A Cl-for-S substitution (site 3 of 3) in Hf2TiS3Se3 in P3m1 (1 in 12) was studied in PBE+D3(BJ) (remark: doubtful: the moment doesn't fit the electron count, so bands are partly filled on this k-mesh), where its computed E_gap (HOMO-LUMO) equals 0.000 eV.

Within PET-MAD-S 1.6 (machine-learned potential), a (010) slab of ordered Sn0.5Si0.5O2 in P21/c (4.6 Å film) is found to have a γ_surf of 1.16 J/m^2.

A Cl-for-O substitution (site 1 of 3) in ordered Mg0.8Zn0.2O in Immm (1 in 25) was studied in revPBE+D3(BJ), where its computed largest spacing between adjacent energy levels near the Fermi level equals 3.134 eV and its computed E_gap (HOMO-LUMO) equals 0.000 eV.

ordered Ge1.5Si1.5N4 in R-3m was studied in HSE06@PBE, where its computed largest spacing between adjacent energy levels near the Fermi level equals 2.966 eV and its computed E_gap (HOMO-LUMO) equals 2.966 eV.

A neutral Si antisite on the C site in CSi5N8 in I-4 (56-atom cell) was studied in HSE06@PBE, where its computed largest spacing between adjacent energy levels near the Fermi level equals 4.020 eV and its computed E_gap (HOMO-LUMO) equals 4.020 eV.

A neutral K antisite on the Rb site (site 1 of 2) in ordered Rb1.5K1.5AuO in P-4m2 (30-atom cell, from the pure elements) was studied in LDA (remark: doubtful: it includes the strain energy of another functional's geometry), where its formation energy E_f equals 0.05 eV.

Within MACE-MPA-0+D3(BJ) (machine-learned potential), a neutral Zn vacancy in CdZnS2 in P3m1 (36-atom cell, from the pure elements) is found to have a formation energy E_f of 2.98 eV.

A (001) slab of zirconium nickel arsenide ZrNi4As2 in P42/mnm (5.6 Å film) was studied in PBEsol, where its γ_surf equals 1.91 J/m^2.

A neutral Cr vacancy (site 2 of 3) in chromium sulfide Cr2S3 in R-3 (30-atom cell, Cr-rich) was studied in PET-OMat-S (machine-learned potential), where its formation energy E_f equals 1.94 eV.

Within r2SCAN, a (11-20) slab of SnSi2Ge3 in P3m1 (8.0 Å film, hydrogen-capped) is found to have an electron affinity χ of 3.25 eV.

A neutral F vacancy in BaZnAsF in P4/nmm (32-atom cell, from the pure elements) was studied in SevenNet-l3i5 (machine-learned potential), where its formation energy E_f equals 5.13 eV.

A (100)-cut slab of TaPO5 (about 10 Å thick (on the ordered crystal's own axes), with S for the outermost O) was studied in PBEsol, where its electron affinity χ equals 4.80 eV.

Within vdW-DF2, a S-for-Br substitution in VBrCl in Cm (1 in 12) is found to have a total magnetic moment per cell of 0.997 Bohr magnetons and a max. atomic spin moment m_s of 2.751 Bohr magnetons.

A Zn-for-Al substitution (site 3 of 4) in ordered Ga0.5Al0.5P in Pm (12.5% Zn) was studied in PBEsol, where its lattice constant a equals 7.666 Å, its unit-cell parameter b equals 3.849 Å, its unit-cell edge length c equals 10.96 Å, its average bond length at the dopant site (4 nearest neighbors) equals 2.345 Å and its per-atom volume change ΔV/V_0 equals -0.369 %.

A W-for-Ta substitution (site 3 of 3) in tantalum vanadium carbide Ta5VC6 in P-3m1 (6.67% W) was studied in PBE, where its lattice constant a equals 3.135 Å, its unit-cell edge length c equals 15.24 Å, its average bond length at the dopant site (6 nearest neighbors) equals 2.219 Å and its per-atom volume change ΔV/V_0 equals -0.387 %.

A (11-20) slab of hafnium tungsten nitride HfWN2 in P-6m2 (3.7 Å film) was studied in PET-OMAD-S (machine-learned potential), where its γ_surf equals 1.41 J/m^2.